Compound  Space group  Functional  Volume per atom [A^3/atom]
tetragonal Pb2SI2  P-4m2  r2SCAN+rVV10  34.7
tetragonal Hf5Be2P  I4/mcm  DFT (r2SCAN)  17.2